Q: What does ωB97M-V//ωB97X-D3(BJ) give for the gas-phase dissociative electron attachment e⁻ + PtCp2 → PtCp⁻ + Cp (remark: not checked against measurements)?
A: The thermochemical onset at 0 K is 2.05 eV.

Task: estimate the rev-vdW-DF2 result for ScCp2Cl adsorbed on Al/Sc-terminated Al3Sc(111) precovered with 6.9 CH3 per nm² (2.03 nm² cell) (remark: this method missed its lab check on clean surfaces; it binds differently on the clean surface).
Answer: adsorption energy relative to that on the clean surface (positive = destabilized) 0.62 eV

Q: What does hybrid DFT (HSE06) give for interstitial H close to the interface of a nitrided SiO2 layer on 4H-SiC(11-20) (1.4 Å into the amorphous SiO2 from interface 1, bonded to 1 N at charge +1, bonded to 1 Si at charge -1) (remark: one site in one model; one charge is only metastable; the H stays a proton, with its electrons on the stack's own atoms; its depth differs with its charge; this method missed its lab check)?
A: The position of the +1/0 charge transition level relative to the valence-band maximum of 4H-SiC is 3.57 eV, the +1/0 transition level below the CBM of 4H-SiC is -0.44 eV, the +1/0 trap level above the valence band edge of amorphous SiO2 is 6.12 eV and the trap level (+1/0) below EC of a-SiO2 is 1.36 eV.

Task: estimate the PBEsol on HSE06 geometries result for interstitial H complexed with a Zr-for-La substitution (H_i–Zr_La) in hexagonal La2O3 [P-3m1] (charge +1, spin 1/2, about C1 symmetry, nucleus: La with 7 O at 2.33 to 2.94 Å and 1 H at 2.71 Å, 2.71 Å from the atom with the most spin) (remark: hardly checked against measurements for such a metal; this charge is never the stable one; the isotropic part lacks core polarization).
Answer: isotropic part of the ¹³⁹La hyperfine tensor 51.5 MHz and anisotropic ¹³⁹La hyperfine coupling constant b (A∥ = a + 2b) 6.99 MHz